Computed values

| crystal | system | theory | remark | spectral width of the emission at T = 300 K (e⁻ capture, initial q = 0) [eV] |
|---|---|---|---|---|
| magnesium aluminate spinel | Na substitutional on Mg | DFT-HSE06 | a lower state may be missing; not checked against measurements | 0.81 |